{"formula": "missing As atom near the Al2O3/GaAs(001) interface, As-terminated on the GaAs side", "case": "6.5 Å into the GaAs from interface 1, the upper As-terminated (001) face of GaAs against Al2O3, at a site bonded to 4 Ga", "xc": "r²SCAN", "remark": "one site in one model; not converged with the cell's size; the same calculation in HSE06 missed its lab check", "(+1/-1) charge transition level above the VBM of GaAs [eV]": 0.44}
{"formula": "Ga on As's site near the interface of HfO2 on GaAs(110)", "case": "1.1 Å into the GaAs from interface 1, the upper (110) face of GaAs against HfO2, at a site bonded to 3 Ga + 1 Hf", "xc": "HSE", "remark": "one site in one model; one charge is only metastable; this method missed its lab check", "(+2/+1) charge transition level above the VBM of GaAs [eV]": -0.29, "(+2/+1) charge transition level below the CBM of GaAs [eV]": 1.54, "(+2/+1) charge transition level above the VBM of amorphous HfO2 [eV]": 3.19, "(+2/+1) charge transition level below the CBM of amorphous HfO2 [eV]": 2.37, "(+1/0) charge transition level above the VBM of GaAs [eV]": -0.21, "(+1/0) charge transition level below the CBM of GaAs [eV]": 1.45}